DFT results

| compound | space group | system | functional | remark | result |
|---|---|---|---|---|---|
| α-cristobalite SiO2(101) with 4.9 single silanols per nm² | - | Cl atom (in C3H7Cl2Si; bonded to Si; accepting an H bond from O; one of 2 alike) of the adsorbed product of the step O-H* + Si(nPr)Cl3 → O-Si(nPr)Cl2* + HCl, coverage 0.61 per nm² | r2SCAN on r2SCAN+rVV10 geometries | the product may have lower forms | ground-state q_Bader(Cl) -0.74 e; final-state Bader charge of Cl, including the core-hole charge 0.02 e; adsorbate Bader electron gain in the core-hole state (overstates charge transfer) 0.10; spread of initial-state Cl 2p3/2 binding-energy shifts over like sites (maximum minus minimum) 0.12 eV |
| amorphous multicomponent oxide with In, Ga and Zn cations in a mole ratio of 1:2:1 | - | In atom (bonded to 5 O; 3.86 Å from the defect) at an O vacancy holding one H (charge -1; as H on metal; the missing O was bonded to 1 In, 1 Ga and 1 Zn; nearest metals In at 2.0 Å, Zn at 2.1 Å, Ga at 2.6 Å, Ga at 3.2 Å and Zn at 3.5 Å) | LAK on r2SCAN geometries | such values missed their lab check, which had only other elements; a learned potential made the glass; metals trap two of the electrons, and in HSE06 such forms are almost never as stable as charge +1; includes a lasting rearrangement of the glass; the sign means little, as η is near 1 | ¹¹⁵In quadrupolar coupling constant C_Q 236 MHz |
| beta-trisilicon tetranitride | - | N vacancy defect, N site in a shell of 3 Si, mean radius 1.74 Å, charge states -1 and -2 with net moments of 0 μB and 1 μB respectively, the -2 state being metastable | hybrid DFT (HSE06) | - | mass-weighted displacement ΔQ between charge states -1 and -2 1.27 amu^½ Å; maximum atomic displacement between charge states -1 and -2 0.17 angstrom |
| reaction Mo((CH3)3CN)2(N(CH3)2)2* → Mo(CH3C(CH2)(CH3)N)((CH3)3CN)(N(CH3)2)2* + H* on Mo(110) precovered with 3.4 C2H5 per nm² | - | surface cell area 1.75 nm² | r2SCAN+rVV10//rev-vdW-DF2 | the same calculation in rev-vdW-DF2 missed its lab check on clean surfaces' barriers; the layer rearranges into a higher form than its reference, and a lower one may exist | activation energy from the adsorbed reactant 0.75 eV; apparent activation energy relative to the gas-phase reactant -2.10 eV; transition-state destabilization relative to the clean surface, both energies referenced to the gas (positive = less stable) 2.38 eV |
| cubic iridium | Fm-3m | interstitial S, lowest-energy site, S coordinated by 6 Ir, S from H2S with H2 released | PBEsol on rescaled r2SCAN geometries | not checked against measurements; the small cell strains the interstitial, raising its energy | dissolution energy neglecting zero-point vibrations 5.18 eV; E_sol incl. r2SCAN ZPE 5.14 eV |
| hydroxylated m-HfO2(-111) slab with 2.3 singly coordinated and 2.3 bridge-bonded OH groups per nm² of surface | - | I atom (bonded to Hf) of intact adsorbed HfI4, surface coverage 0.76 nm⁻² | r2SCAN ΔSCF on r2SCAN+rVV10 geometries | its lab check passed, but had no case like this; at best metastable, as a reacted form is lower; a bond of the surface opens | BE(I 3d5/2) relative to E_vac of the surface prior to adsorption (single-line experimental calibration) 624.76 eV |
| oxygen vacancy in 2:1:3 amorphous In-Ga-Zn oxide (In:Ga:Zn cation ratio) | - | mean value over samples | hybrid DFT (HSE06) | a learned potential made the glass; not checked against measurements; the RPA puts such levels lower in energy; some of its traps are shallow in r2SCAN, and may ionise in a larger cell | (+2/0) charge transition level below the conduction band minimum, between the most stable site of each charge state -0.46 eV |
| CH3C(C)C(C)CH on Ru(10-11) | - | - | optB88-vdW//rev-vdW-DF2 | the same calculation in rev-vdW-DF2 missed its lab check | ΔE_f [CH4(g)/H2(g) reference] 5.32 eV |
| amorphous In-Ga-Zn oxide (In:Ga:Zn = 1:4:1) | - | O atom (neighbours Ga at 1.86 Å (which has 5 O), Ga at 1.93 Å (4 O), Ga at 1.99 Å (4 O), Zn at 2.38 Å (5 O); 2.2 Å from the defect) at an O vacancy holding one H (charge +1; as H on metal; the missing O was bonded to 3 Ga; nearest metals Ga at 1.8 Å, Ga at 2.0 Å, Ga at 2.2 Å, Ga at 3.1 Å and Zn at 3.1 Å) | DFT (r2SCAN) | such values missed their lab check; a learned potential made the glass | ¹⁷O quadrupole coupling constant (C_Q) 5.34 MHz; electric-field-gradient (EFG) asymmetry η 0.25 |
| TiO2/ZrO2 superlattice (rutile phase, (101) stacking) | - | Pc phase at zero stress, repeating sequence of 1 and 1 cation layers | r2SCAN+rVV10 | not checked against measurements | calculated energy gap 2.87 eV |
| wurtzite GaN | P63mc | Si on N's site, charge 0, spin 1/2, about C1 symmetry, nucleus: Ga with 4 N at 1.93 to 1.95 Å, 4.94 Å from the atom with the most spin | PBEsol on HSE06 geometries | the isotropic part lacks core polarization | ⁶⁹Ga isotropic hyperfine coupling 29.3 MHz; Ga-69 dipolar hyperfine constant A_dip (A∥ = A_iso + 2A_dip) 3.17 MHz |
| gaseous Ru(allyl)Cl(CO)2 | - | name: (allyl)dicarbonylchlororuthenium | r2SCAN-D4//ωB97X-D3(BJ) | not checked against measurements | ionisation energy (vertical) 8.71 eV; adiabatic ionization energy (AIE) 8.16 eV; EA_v 1.62 eV; EA_adiab 2.08 eV; vertical detachment energy of the anion 2.44 eV |
| bond cleavage in MoO2(NH)Cl* yielding MoO2NCl* and H* on the Mo/N-terminated (001) facet of β-phase Mo2N | - | - | RPBE//rev-vdW-DF2 | the program warned about an electronic state | activation energy from the adsorbed reactant 1.40 eV |
| monoclinic indium gallium zinc oxide | P2/m | substitutional Se on the O site, cation-ordered structure, O site coordinated by 1 Ga + 3 In, average distance 2.15 Å, total magnetic moment 0 μB for q = +6 and 1 μB for q = +5, metastable configuration for q = +6 | hybrid DFT (HSE06) | it has rearranged away from the named sites; the same atoms are lower as another defect; one charge is never the lowest (negative U); an unsure charge correction | mass-weighted displacement ΔQ between charge states +6 and +5 8.07 amu^½ Å; maximum atomic displacement between charge states +6 and +5 0.86 angstrom |
| free-standing rutile (P42/mnm) TiO2(110) slab with 4 cation layers | - | oxygen added in peroxide form, 2 O per side in a 38 Å² (2×1) cell | one-shot HSE06 on r2SCAN+rVV10 orbitals and geometries | not checked against measurements; the k-mesh can miss a band edge | VBM depth below the mean vacuum level of the two faces 8.73 eV |
| free-standing 2H-MoS2 monolayer with an adsorbed Ru atom | - | - | r2SCAN+rVV10 | such values missed their lab check | transition level ε(1+/0) measured from the VBM 0.56 eV; donor ionization energy (1+/0) 1.21 eV; absolute (+1/0) transition level (vacuum level = 0) -5.60 eV; acceptor ionization energy (0/1−) 1.62 eV; transition level ε(0/1−) measured down from the CBM 0.15 eV; absolute (0/-1) transition level (vacuum level = 0) -4.54 eV |